DFT results

Within TPSSh, tetragonal In2AlAsSb2 (I-4m2) (+3% biaxial strain in the (001) plane) is found to have a calculated VBM–CBM gap of 0.37 eV.